First-principles data

We ran r²SCAN+rVV10 on orthorhombic barium zirconium phosphide Ba3ZrP3 (space group Cmce) and found that its calculated band gap Eg is 0.0 eV.
When orthorhombic YZnAl intermetallic (space group Pnma) is calculated with r2SCAN (remark: metallic, and in good metals electrons carry most of the heat), the K/μ is 1.31, the longitudinal elastic wave velocity (vl) is 5.57 km s⁻¹, the transverse speed of sound is 3.43 km s⁻¹, the average speed of sound is 3.78 km s⁻¹, the Debye temperature is 412 K and the minimum lattice thermal conductivity is 0.93 W/m-K.
We ran r²SCAN+rVV10 shifted to the HSE06 gap on triclinic C11H13N3O3 (space group P-1) and found that its energy at which direct absorption first reaches 1 per micrometre is 5.01 eV, its calculated absorption onset relative to the band gap is 0.00 eV, its energy at which direct absorption first reaches 10 per micrometre is 5.48 eV, its α at 589 nm (direct transitions only) is 0.00 per μm and its ideal solar cell efficiency for a 0.5 μm thick absorber with direct absorption only is 0.0 %.
When monoclinic sodium thallium bismuth selenide Na2TlBiSe4 (space group P2/m) is calculated with r²SCAN+rVV10, the calculated band gap Eg is 0.1 eV.
When rhombohedral cesium protactinium plutonium oxide Cs2Pa3PuO12 (space group R-3m) is calculated with r2SCAN, the conduction-band effective mass parallel to the ab plane is 42 m_0.
When Rb2Ni3Se4 (space group Fmmm) is calculated with r²SCAN+rVV10, the electron effective mass along a is 0.69 m_0, the me*[001] is 1.1 m_0 and the electron effective mass along the b axis is 1.9 m_0.
We ran HSE06 on triclinic C14H26MgO20S2 (space group P-1) and found that its calculated band gap Eg is 4.0 eV.
We ran r2SCAN on NaLi2NpS4 (space group I-4m2) and found that its hole effective mass in the ab plane is 2.7 m_0 and its c-axis hole mass mh,c is 6.6 m_0.
We ran r²SCAN shifted to the HSE06 gap on monoclinic potassium sodium neptunium oxide K2Na2NpO4 (space group C2/m) and found that its 589 nm refractive index for polarization 20° off the c-axis is 1.76, its refractive index n along [010] at λ = 589 nm is 1.79 and its refractive index for 589 nm light polarised at an angle of 57° to the a-axis is 1.88.
We ran r2SCAN on hexagonal zirconium aluminum carbide Zr3Al3C5 (space group P63/mmc) and found that its reflectance at 450 nm is 33 %, its reflectance at 550 nm is 26 %, its reflectance at 633 nm is 32 % and its reflectance at 650 nm is 35 %.
When LaZn2Ga4 (space group Cmmm) is calculated with r2SCAN, the La-site Vzz is -0.80 ×10²¹ V/m², the La quadrupolar asymmetry parameter ηQ is 0.59, the magnitude of e²qQ/h at the La site is 3.99 MHz, the position of the highest-frequency peak in the lanthanum NQR spectrum is 0.823 MHz, the Zn-site Vzz is -2.16 ×10²¹ V/m² and the Zn quadrupolar asymmetry parameter ηQ is 0.21.
We ran r2SCAN on tetragonal ordered Mg0.5Zn1.5Zr (space group P4/mmm) and found that its atomic volume is 18 Å³/atom.
When orthorhombic KCuThSe2S (space group Cmcm) is calculated with r²SCAN+rVV10 shifted to the HSE06 gap, the calculated absorption onset relative to the band gap is 0.39 eV, the energy at which direct absorption first reaches 10 per micrometre is 3.55 eV, the α at 589 nm (direct transitions only) is 0.00 per μm and the ideal solar cell efficiency for a 0.5 μm thick absorber with direct absorption only is 5.1 %.
We ran r2SCAN on MoPdPt6 (space group P4/mmm) and found that its unscreened plasma frequency is 4.25 eV, its vF,rms is 3.59 ×10⁵ m/s, its resistivity–mean free path product (ρλ) is 11.3 ×10⁻¹⁶ Ω m², its lowest free-carrier plasma energy is 2.57 eV, its plasma frequency along the direction where it is highest is 4.88 eV and its ρ × λ (best axis) is 8.82 ×10⁻¹⁶ Ω m².
When trigonal lead magnesium mercury fluoride PbMgHgF6 (space group P-31c) is calculated with r2SCAN, the formation energy relative to the convex hull is 55 meV/atom, the cohesive energy (E_coh) is 3.76 eV per atom, the calculated density is 6.44 g cm⁻³ and the SOC-corrected formation energy is -2.568 eV per atom.
We ran r2SCAN on tetragonal Hf2Ta2Pd intermetallic (space group I4/mmm) and found that its modulus of elasticity in shear is 63.1 GPa, its E is 168 GPa, its ν is 0.33, its calculated density is 14.7 g cm⁻³, its modulus of hydrostatic compression is 163 GPa and its universal elastic anisotropy (AU) is 0.14.